{"compound": "bulk ZnO (P63mc) in which titanium occupies 6.25% of the zinc positions (impurity density 2.6×10²¹ cm⁻³)", "system": "without spin-orbit coupling, periodic arrangement of neutral dopant atoms, undoped bulk r2SCAN cell dimensions", "method": "HSE06 on r2SCAN geometries", "remark": "not checked against measurements", "electron Fermi energy referenced to the conduction band edge [eV]": 1.768}
{"compound": "Si (Fd-3m) with Te on 1.85% of the Si sites (9.2×10²⁰ cm⁻³)", "system": "periodic array of neutral dopants, at the undoped r2SCAN lattice, no spin-orbit coupling", "method": "TASK on r2SCAN geometries", "remark": "not checked against measurements", "Fermi level position above the CBM (pristine host, same electron density, compensating jellium) [eV]": 0.396}
{"compound": "InGaZnO4 (space group R3m) with 6.25% Ge substitution on the In sublattice (7.7×10²⁰ cm⁻³)", "system": "gallium and zinc occupying different crystal layers, neutral dopant superlattice, r2SCAN cell parameters of the undoped host, SOC excluded", "method": "DFT (r2SCAN)", "remark": "not checked against measurements", "electron Fermi energy referenced to the conduction band edge [eV]": 0.997}
{"compound": "4H-SiC (P63mc) with Sb on 6.25% of the Si sites (3.0×10²¹ cm⁻³)", "system": "periodic array of neutral dopants, site beside 4 C (quasi-cubic), at the undoped r2SCAN lattice, site symmetry 3m, no spin-orbit coupling", "method": "DFT (r2SCAN)", "remark": "not checked against measurements; another form is close in energy, and other methods may prefer it", "penetration of the Fermi level into the rigid conduction band of the undoped host filled with as many electrons [eV]": 0.545, "density of states at the Fermi energy for a rigid-band model of the pristine host with equal electron density [per eV per cm³]": 1.1e+22}
{"compound": "bulk ZnO (P63mc) in which bromine occupies 2.78% of the oxygen positions (impurity density 1.2×10²¹ cm⁻³)", "system": "without spin-orbit coupling, periodic arrangement of neutral dopant atoms, undoped bulk r2SCAN cell dimensions", "method": "LAK on r2SCAN geometries", "remark": "not checked against measurements", "penetration of the Fermi level into the rigid conduction band of the undoped host filled with as many electrons [eV]": 1.181, "density of states at the Fermi energy for a rigid-band model of the pristine host with equal electron density [per eV per cm³]": 2e+21}
{"compound": "InGaZnO4 (R3m) with Si on 6.25% of the Ga sites (7.7×10²⁰ cm⁻³)", "system": "crystal with Ga and Zn in separate layers, periodic array of neutral dopants, at the undoped r2SCAN lattice, no spin-orbit coupling", "method": "LAK on r2SCAN geometries", "remark": "not checked against measurements", "penetration of the Fermi level into the rigid conduction band of the undoped host filled with as many electrons [eV]": 0.971, "density of states at the Fermi energy for a rigid-band model of the pristine host with equal electron density [per eV per cm³]": 1.5e+21}
{"compound": "3C-SiC crystal (F-43m) with 1.5×10²¹ antimony atoms per cubic centimeter incorporated on 3.12% of its silicon sites", "system": "without spin-orbit coupling, periodic arrangement of neutral dopant atoms, undoped bulk r2SCAN cell dimensions", "method": "TASK on r2SCAN geometries", "remark": "not checked against measurements", "Fermi level position above the CBM (pristine host, same electron density, compensating jellium) [eV]": 0.691}
{"compound": "Sn-substituted InAs (F-43m, 3.7% Sn occupancy on the In site, 6.6×10²⁰ cm⁻³)", "system": "periodic impurity array (q = 0), undoped r2SCAN+rVV10 latt. params., w/o SOC", "method": "HSE06 on r2SCAN geometries", "remark": "not checked against measurements; the Fermi level is uncertain; the sampled k-points may miss some valleys", "electron Fermi energy referenced to the conduction band edge [eV]": 1.427}
{"compound": "InGaZnO4 (space group R3m) with 6.25% Ge substitution on the Ga sublattice (7.7×10²⁰ cm⁻³)", "system": "gallium and zinc occupying different crystal layers, neutral dopant superlattice, r2SCAN cell parameters of the undoped host, SOC excluded", "method": "TASK on r2SCAN geometries", "remark": "not checked against measurements", "electron Fermi energy referenced to the conduction band edge [eV]": 0.922}
{"compound": "3C-SiC crystal (F-43m) with 3.0×10²¹ antimony atoms per cubic centimeter incorporated on 6.25% of its carbon sites", "system": "without spin-orbit coupling, periodic arrangement of neutral dopant atoms, undoped bulk r2SCAN cell dimensions", "method": "DFT (r2SCAN)", "remark": "not checked against measurements", "penetration of the Fermi level into the rigid conduction band of the undoped host filled with as many electrons [eV]": 0.960, "density of states at the Fermi energy for a rigid-band model of the pristine host with equal electron density [per eV per cm³]": 5.6e+21}
{"compound": "bismuth-doped silicon (Fd-3m) with a substitutional dopant concentration of 9.2×10²⁰ cm⁻³ (1.85 at.%)", "system": "without spin-orbit coupling, periodic arrangement of neutral dopant atoms, undoped bulk r2SCAN cell dimensions", "method": "DFT (r2SCAN)", "remark": "not checked against measurements", "penetration of the Fermi level into the rigid conduction band of the undoped host filled with as many electrons [eV]": 0.260, "density of states at the Fermi energy for a rigid-band model of the pristine host with equal electron density [per eV per cm³]": 6.4e+21}
{"compound": "InGaZnO4 (R3m) with Sn on 11.1% of the Ga sites (1.4×10²¹ cm⁻³)", "system": "crystal with Ga and Zn in separate layers, periodic array of neutral dopants, at the undoped r2SCAN lattice, no spin-orbit coupling", "method": "DFT (r2SCAN)", "remark": "not checked against measurements", "Fermi level position above the CBM (pristine host, same electron density, compensating jellium) [eV]": 1.344}
{"compound": "bismuth-doped silicon (Fd-3m) with a substitutional dopant concentration of 7.7×10²⁰ cm⁻³ (1.56 at.%)", "system": "without spin-orbit coupling, periodic arrangement of neutral dopant atoms, undoped bulk r2SCAN cell dimensions", "method": "LAK on r2SCAN geometries", "remark": "not checked against measurements", "penetration of the Fermi level into the rigid conduction band of the undoped host filled with as many electrons [eV]": 0.233, "density of states at the Fermi energy for a rigid-band model of the pristine host with equal electron density [per eV per cm³]": 6.1e+21}
{"compound": "Sb-substituted SiGe (F-43m, 3.7% Sb occupancy on the Ge site, 8.7×10²⁰ cm⁻³)", "system": "ordered alloy, neutral dopants in a periodic supercell, undoped r2SCAN lattice parameters, without SOC", "method": "LAK on r2SCAN geometries", "remark": "not checked against measurements", "Fermi level position above the CBM (pristine host, same electron density, compensating jellium) [eV]": 0.252}
{"compound": "hydrogen-doped β-Ga2O3 (C2/m) at a doping level of 6.3×10²⁰ cm⁻³ (1.11% of the oxygen sites)", "system": "periodic supercell, dopant charge state q = 0, site next to 3 Ga (1 on tetrahedral sites), undoped r2SCAN cell parameters, site point group m, SOC not included", "method": "DFT (r2SCAN)", "remark": "not checked against measurements; another form is close in energy, and other methods may prefer it", "Fermi level position above the CBM (pristine host, same electron density, compensating jellium) [eV]": 0.840}
{"compound": "InAs (F-43m) with Te on 3.12% of the As sites (5.6×10²⁰ cm⁻³)", "system": "periodic array of neutral dopants, at the undoped r2SCAN+rVV10 lattice, no spin-orbit coupling", "method": "TASK on r2SCAN geometries", "remark": "not checked against measurements; the sampled k-points may miss some valleys", "Fermi level position above the CBM (pristine host, same electron density, compensating jellium) [eV]": 1.258}
{"compound": "InGaZnO4 (R3m) with W on 11.1% of the Zn sites (1.4×10²¹ cm⁻³)", "system": "crystal with Ga and Zn in separate layers, periodic array of neutral dopants, at the undoped r2SCAN lattice, site symmetry m, no spin-orbit coupling", "method": "LAK on r2SCAN geometries", "remark": "not checked against measurements", "electron Fermi energy referenced to the conduction band edge [eV]": 1.799}
{"compound": "nitrogen-doped 3C-SiC (F-43m) with [N_C] = 4.5×10²⁰ cm⁻³ (0.926% of that sublattice)", "system": "without spin-orbit coupling, periodic arrangement of neutral dopant atoms, undoped bulk r2SCAN cell dimensions", "method": "LAK on r2SCAN geometries", "remark": "not checked against measurements", "electron Fermi energy referenced to the conduction band edge [eV]": 0.285}
{"compound": "InGaZnO4 (R3m) containing 1.4×10²¹ cm⁻³ of Hf_In defects (11.1% of In sites)", "system": "layered Ga/Zn ordering, periodically repeated neutral impurities of C_s symmetry, r2SCAN lattice of the pure host crystal, spin-orbit coupling not included", "method": "DFT (r2SCAN)", "remark": "not checked against measurements; another form is close in energy, and other methods may prefer it", "Fermi level position above the CBM (pristine host, same electron density, compensating jellium) [eV]": 1.344}
{"compound": "antimony-doped germanium (Fd-3m) with a substitutional dopant concentration of 3.4×10²⁰ cm⁻³ (0.781 at.%)", "system": "non-SOC calculation, ordered array of neutral impurities, host at its undoped r2SCAN lattice constants, conduction band edge defined at L", "method": "HSE06 on r2SCAN geometries", "remark": "not checked against measurements", "penetration of the Fermi level into the rigid conduction band of the undoped host filled with as many electrons [eV]": 0.293, "density of states at the Fermi energy for a rigid-band model of the pristine host with equal electron density [per eV per cm³]": 2e+21}
{"compound": "Si3Ge (P-4m2) with a substitutional As concentration of 7.5×10²⁰/cm³ (2.08% of Si lattice sites)", "system": "ordered alloy, periodic array of neutral dopants, site beside 2 Si and 2 Ge, at the undoped r2SCAN lattice, site symmetry mm2, no spin-orbit coupling", "method": "TASK on r2SCAN geometries", "remark": "not checked against measurements; another form is close in energy, and other methods may prefer it; the sampled k-points may miss some valleys", "electron Fermi energy referenced to the conduction band edge [eV]": 0.427}
{"compound": "SiGe (F-43m) with P on 6.25% of the Ge sites (1.5×10²¹ cm⁻³)", "system": "ordered alloy, periodic array of neutral dopants, at the undoped r2SCAN lattice, no spin-orbit coupling", "method": "LAK on r2SCAN geometries", "remark": "not checked against measurements; the sampled k-points may miss some valleys", "electron Fermi energy referenced to the conduction band edge [eV]": 0.331}
{"compound": "2H-phase WS2 (P63/mmc) with 6.25% substitution of Cl for S (dopant density 2.3×10²¹ cm⁻³)", "system": "periodically doped bulk layered solid, neutral dopants, cell held at the pristine r2SCAN+rVV10 size and shape, no spin-orbit interaction", "method": "HSE06 on r2SCAN+rVV10 geometries", "remark": "not checked against measurements; the sampled k-points may miss some valleys", "Fermi level position above the CBM (pristine host, same electron density, compensating jellium) [eV]": 0.277}
{"compound": "Bi-substituted SiGe (F-43m, 3.7% Bi occupancy on the Si site, 8.7×10²⁰ cm⁻³)", "system": "ordered alloy, neutral dopants in a periodic supercell, undoped r2SCAN lattice parameters, without SOC", "method": "LAK on r2SCAN geometries", "remark": "not checked against measurements; the Fermi level is uncertain", "electron Fermi energy referenced to the conduction band edge [eV]": 0.260}
{"compound": "InP (F-43m) with Si on 6.25% of the In sites (1.2×10²¹ cm⁻³)", "system": "periodic array of neutral dopants, at the undoped r2SCAN+rVV10 lattice, no spin-orbit coupling", "method": "DFT (r2SCAN)", "remark": "not checked against measurements; the sampled k-points may miss some valleys", "electron Fermi energy referenced to the conduction band edge [eV]": 0.950}
{"compound": "bulk GaN (P63mc) in which germanium occupies 6.25% of the gallium positions (impurity density 2.7×10²¹ cm⁻³)", "system": "without spin-orbit coupling, periodic arrangement of neutral dopant atoms, undoped bulk r2SCAN cell dimensions", "method": "LAK on r2SCAN geometries", "remark": "not checked against measurements", "penetration of the Fermi level into the rigid conduction band of the undoped host filled with as many electrons [eV]": 1.853, "density of states at the Fermi energy for a rigid-band model of the pristine host with equal electron density [per eV per cm³]": 3.6e+21}
{"compound": "GaAs (F-43m) with Se on 3.12% of the As sites (6.9×10²⁰ cm⁻³)", "system": "periodic array of neutral dopants, at the undoped r2SCAN lattice, no spin-orbit coupling", "method": "LAK on r2SCAN geometries", "remark": "not checked against measurements; the sampled k-points may miss some valleys", "Fermi level position above the CBM (pristine host, same electron density, compensating jellium) [eV]": 0.592}
{"compound": "InGaZnO4 (R3m) with Ge on 11.1% of the In sites (1.4×10²¹ cm⁻³)", "system": "crystal with Ga and Zn in separate layers, periodic array of neutral dopants, at the undoped r2SCAN lattice, no spin-orbit coupling", "method": "LAK on r2SCAN geometries", "remark": "not checked against measurements", "penetration of the Fermi level into the rigid conduction band of the undoped host filled with as many electrons [eV]": 1.309, "density of states at the Fermi energy for a rigid-band model of the pristine host with equal electron density [per eV per cm³]": 2.1e+21}
{"compound": "Fd-3m Si with [Sb_Si] = 1.5×10²¹ cm⁻³ (3.12% of lattice sites)", "system": "without spin-orbit coupling, periodic arrangement of neutral dopant atoms, undoped bulk r2SCAN cell dimensions", "method": "HSE06 on r2SCAN geometries", "remark": "not checked against measurements", "penetration of the Fermi level into the rigid conduction band of the undoped host filled with as many electrons [eV]": 0.358, "density of states at the Fermi energy for a rigid-band model of the pristine host with equal electron density [per eV per cm³]": 7.6e+21}
{"compound": "InP (F-43m) with Se on 3.12% of the P sites (6.1×10²⁰ cm⁻³)", "system": "periodic array of neutral dopants, at the undoped r2SCAN+rVV10 lattice, no spin-orbit coupling", "method": "DFT (r2SCAN)", "remark": "not checked against measurements; the sampled k-points may miss some valleys", "electron Fermi energy referenced to the conduction band edge [eV]": 0.939}
{"compound": "InGaZnO4 (space group R3m) with 6.25% Ti substitution on the In sublattice (7.7×10²⁰ cm⁻³)", "system": "gallium and zinc occupying different crystal layers, neutral dopant superlattice, r2SCAN cell parameters of the undoped host, SOC excluded", "method": "DFT (r2SCAN)", "remark": "not checked against measurements", "Fermi level position above the CBM (pristine host, same electron density, compensating jellium) [eV]": 1.003}
{"compound": "InGaZnO4 (R3m) with Zr on 6.25% of the Ga sites (7.7×10²⁰ cm⁻³)", "system": "crystal with Ga and Zn in separate layers, periodic array of neutral dopants, at the undoped r2SCAN lattice, no spin-orbit coupling", "method": "LAK on r2SCAN geometries", "remark": "not checked against measurements", "Fermi level position above the CBM (pristine host, same electron density, compensating jellium) [eV]": 0.973}